DFT results

DFT-PBE run on monoclinic Ni2PdCl6 (P2_1/m) finished: magnetic moment per atom = 0.67 Bohr magnetons per atom
r²SCAN+rVV10 run on orthorhombic Be2(BO3)(OH) (Pbca) finished: E_f = -2.57 eV atom⁻¹
DFT-r2SCAN run on orthorhombic EuRu2Ge2 (Fddd) finished: volume per atom = 19.9 Å³ per atom
DFT-r2SCAN run on tetragonal CsNa2TaSe4 (I-42m) finished: volume per atom = 33.4 Å³ per atom
PBEsol+U+V run on monoclinic FeNbCl6 (C2), element: Nb finished: mean Hubbard parameter U from linear-response calculations = 2.97 eV, linear-response inter-site V averaged over the ligands = 0.29 eV, d character of the VBM (PBEsol+U+V) = 63 %
DFT-PBE run on orthorhombic Ra2AcAgCu2O7 (Pmmm), compare: unasked finished: volume per atom (PBE) = 15.57 Å³ per atom, PBE formation energy = -1.625 eV atom⁻¹, max. atomic moment μ_max (PBE) = 0.00 μB
DFT-r2SCAN run on orthorhombic KFeBr3 (Pnma) finished: maximum on-site magnetic moment = 3.52 μB, magnetization = 0.00 T, lowest energy among non-FM spin configurations, referenced to FM = -2 meV per magnetic atom [experiment: ordered moment 3.7 μB (for Fe, neutron diffraction)]
r²SCAN+rVV10 run on CuAu-ordered AISe finished: modulus of rigidity = 12 GPa, modulus of elasticity in tension = 34 GPa
DFT-PBE run on hexagonal NdAuGe (P6_3mc) finished: ρ = 10.00 g/cm³, signed distance to the hull of all other phases (positive above) = -87 meV/atom, N(E_F) = 0.23 per eV per atom
DFT-r2SCAN run on hexagonal Pt2SnSi2 (P6_3/mmc) finished: ρ = 10.64 g/cm³, signed distance to the hull of all other phases (positive above) = -23 meV/atom, cohesive energy = 5.37 eV atom⁻¹, N(E_F) = 0.27 per eV per atom
DFT-r2SCAN run on La3CuZn2Sn3 (P-62m) finished: maximum on-site magnetic moment = 0.09 μB, magnetization = 0.04 T, absolute spin polarisation at the Fermi level = 16 %, lowest energy among non-FM spin configurations, referenced to FM = 0.6 meV per magnetic atom
DFT-PBE run on trigonal Nb2Ni6B7 (P-3) finished: computed E_gap = 0.00 eV
r²SCAN+rVV10 run on CaGaSn (P63/mmc) finished: computed E_gap = 0.00 eV
PBEsol, harmonic run on hexagonal BaHgO2 (P6_3/mmc) finished: lowest Γ-point optical phonon frequency (PBEsol, negative if imaginary) = 22 cm-1, PBEsol wavenumber of the highest mode at q = 0 with no LO-TO correction = 718 cm-1, minimum phonon wavenumber over wave vectors that double the unit cell (DFT-PBEsol, negative when imaginary) = 12 cm-1, PBEsol frequency of the most unstable phonon mode (negative, or 0 if no mode is unstable) = 0 cm-1, maximum phonon frequency (PBEsol) = 718 cm-1, mean vibrational frequency calculated with the PBEsol functional = 225 cm-1
DFT-HSE06 run on rhombohedral CsAu2P (R-3m) finished: computed smallest direct band-gap energy E_g,dir = 2.23 eV
r²SCAN+D4 run on NbSeI3 (P2/c) finished: magnetic moment per atom = 0.00 Bohr magnetons per atom
DFT-r2SCAN run on rhombohedral CeMgN2 (R-3m) finished: E_f = -1.27 eV atom⁻¹
DFT-r2SCAN run on BaTiWO6 (P6322) finished: volume per atom = 14.8 Å³ per atom
DFT-r2SCAN run on LuIrSe3 (Pnma) finished: E_f = -1.12 eV atom⁻¹
HSE06+D3 run on hexagonal ScCrS3 (P6_322) finished: maximum on-site magnetic moment = 2.69 μB, magnetization = 0.00 T, lowest energy among non-FM spin configurations, referenced to FM = -92 meV per magnetic atom
r²SCAN+rVV10 run on tetragonal Na2B3O (I4/mmm) finished: modulus of rigidity = 59 GPa, modulus of elasticity in tension = 149 GPa
DFT-r2SCAN run on orthorhombic Cr2Be3Si (Cmcm), nonmagnetic calculation finished: bulk modulus B = 204 GPa
r²SCAN+rVV10 run on boehmite (aluminium oxide hydroxide) (Cmc2_1) finished: work function difference ΔΦ between the two faces of a free-standing layer = 0.00 eV
DFT-r2SCAN run on rhombohedral BaSrPBr (R3m) finished: magnetic moment per atom = 0.00 Bohr magnetons per atom